{"formula": "FeNO2F6", "sg": "Cmmm", "case": "6 GPa", "xc": "MS1", "theoretical band gap [eV]": 1.93}
{"formula": "B2PAs", "sg": "P-4m2", "case": "+1.5% [100]/[001] shear strain", "xc": "DFT (PBEsol)", "theoretical band gap [eV]": 0.86}
{"formula": "Sc2Pt4Cu2B", "sg": "I4/mmm", "xc": "hybrid DFT (HSE06)", "theoretical band gap [eV]": 0.00}
{"formula": "AlBP2", "sg": "R3m", "case": "1.5 GPa", "xc": "N12-SX", "theoretical band gap [eV]": 1.33}
{"formula": "Cd2Si2PSbAs2", "sg": "C2", "xc": "hybrid DFT (HSE06)", "theoretical band gap [eV]": 1.28}
{"formula": "LaHCl2", "sg": "R3m", "xc": "HSE06+D3", "theoretical band gap [eV]": 5.74}
{"formula": "RbHS", "sg": "Cmcm", "case": "(001) plane strained biaxially by -2%", "xc": "DFT (r2SCAN)", "theoretical band gap [eV]": 3.58}
{"formula": "Sr6As3ICl2", "sg": "C2/m", "xc": "hybrid DFT (HSE06)", "theoretical band gap [eV]": 2.12}